Computed values

The (100) surface of IrRhNi2 [I-4m2] (3.6 Å film) was studied in HISS+SOC, where its E_vac − E_F equals 5.05 eV.
Within HISS, a neutral tin-on-sulfur antisite (Sn_S) (site 1 of 2) in monoclinic SnCdCu2S3Se [Cm] (supercell of 32 atoms) is found to have a theoretical largest energy gap near the Fermi level of 0.427 eV and a theoretical highest occupied to lowest unoccupied eigenvalue gap of 0.427 eV.
A (010)-oriented surface of orthorhombic YAlO3 (yttrium orthoaluminate) [Pmc2_1] (t_film = 11.3 Å) was studied in N12, where its ionization energy equals 5.84 eV.
Within DFT-PBEsol, a neutral Mg vacancy in MgLaSn [P63/mmc] (36-atom cell, from the pure elements) is found to have an energy of formation of 0.96 eV.
the orthorhombic SnPd7P2(110) surface [Fmmm] (t_film = 4.0 Å) was studied in r2SCAN+D3(BJ) (remark: doubtful), where its DOS within ~0.2 eV of E_F equals 0.442 states/eV per atom.
Within DFT-r2SCAN, Ca3Zn4 [C2/m] is found to have a cell parameter a of 5.967 angstrom, a lattice parameter b of 19.14 angstrom and a lattice constant c of 3.995 angstrom.
Zr2Pd3PtSi4 [C222] was studied in DFT-r2SCAN, where its average distance d_avg from Pd to the 4 nearest atoms equals 2.424 angstrom.
Within optB88-vdW, the orthorhombic ordered Cd0.6Zn0.4Se0.4Te0.6(100) surface [Imm2] (t_film = 6.5 Å) is found to have a conduction band minimum below the vacuum level of 4.02 eV.